Computed values

When the (100) surface of Ni2TiO4 (Fd-3m) is calculated with r2SCAN meta-GGA, the adsorption energy of F by r2SCAN is -0.116 eV.